{"compound": "Ga3SbN4", "space_group": "#215", "method": "GGA-PBE", "E_f [eV atom⁻¹]": -0.03}
{"compound": "In3P2As", "space_group": "#156", "method": "revTPSS", "E_f [eV atom⁻¹]": -0.16}
{"compound": "InGaAl4N6", "space_group": "#8", "method": "GGA-PBE", "E_f [eV atom⁻¹]": -0.95}
{"compound": "MgSnO2", "space_group": "#156", "method": "SevenNet-0 (machine-learned potential)", "E_f [eV atom⁻¹]": -1.78}
{"compound": "ScInN2", "space_group": "#166", "method": "PET-OMat-S (machine-learned potential)", "E_f [eV atom⁻¹]": -0.82}
{"compound": "LaLuSc2O6", "space_group": "P4/mmm", "method": "SevenNet-0 (machine-learned potential)", "E_f [eV atom⁻¹]": -3.17}
{"compound": "HfZrO4", "space_group": "#113", "method": "SevenNet-0 (machine-learned potential)", "E_f [eV atom⁻¹]": -3.45}
{"compound": "HfSSe", "space_group": "#156", "method": "PET-OMat-S+D3(BJ) (machine-learned potential)", "E_f [eV atom⁻¹]": -1.52}
{"compound": "Zn3S2Se", "space_group": "#44", "method": "PET-OMat-S (machine-learned potential)", "E_f [eV atom⁻¹]": -0.78}
{"compound": "fluorite-type SiO2", "space_group": "#225", "method": "PBEsol+D3(BJ)", "remark": "doubtful: it includes the strain energy of another functional's geometry", "E_f [eV atom⁻¹]": -1.77, "measured": "SiO2 (alpha, P3121): formation enthalpy = -910.94 kJ/mol (298 K)"}
{"compound": "La2FeAlO6", "space_group": "#225", "method": "GGA-PBEsol", "E_f [eV atom⁻¹]": -2.89}
{"compound": "In2Al2PAs3", "space_group": "#160", "method": "GGA-PBE", "remark": "doubtful: it includes the strain energy of another functional's geometry", "E_f [eV atom⁻¹]": -0.35}